Calculations on BaNiMo2O8 [R-3] with r²SCAN+U shifted to the HSE06 gap yield a photon energy at which the direct absorption coefficient reaches 1 μm⁻¹ of 4.99 eV, a theoretical onset–gap separation (E_onset − E_gap) of 0.21 eV, a photon energy at which the direct absorption coefficient reaches 10 μm⁻¹ of 5.04 eV, a direct-transition absorption coefficient α(589 nm) of 0.00 per μm and an ideal solar conversion efficiency of a 0.5 micron thick PV cell without phonon-assisted absorption of 0.0 %.
Calculations on beta-gold monoselenide with DFT-r2SCAN yield an imaginary part of the interband dielectric function at 0.5 eV of 6.5, an imaginary part of the interband dielectric function at 0.75 eV of 5.9, an imaginary part of the interband dielectric function at 1 eV of 4.8, an imaginary part of the interband dielectric function at 1.25 eV of 4.0, an imaginary part of the interband dielectric function at 1.5 eV of 4.0 and an imaginary part of the interband dielectric function at 2 eV of 7.0.
Calculations on hexagonal Gd3CuSiS7 [P63, No. 173] with DFT-r2SCAN yield an electron occupation of the 5d subshell per gadolinium atom of 1.8, an electron occupation of the 4f subshell per gadolinium atom of 7.1, an occupied Gd 4f band center relative to the valence band maximum of -4.78 eV, an electron occupation of the 3d subshell per copper atom of 9.7, an occupied Cu 3d band center relative to the valence band maximum of -1.76 eV and an electron occupation of the 3p subshell per silicon atom of 2.2.
Calculations on monoclinic Na3CeSb2S6 [C2/m, No. 12] with DFT-r2SCAN yield an average partial charge on sodium by Bader partitioning of 0.86 e, an average partial charge on cerium by Bader partitioning of 1.86 e, an average partial charge on antimony by Bader partitioning of 1.30 e and an average partial charge on sulfur by Bader partitioning of -1.18 e.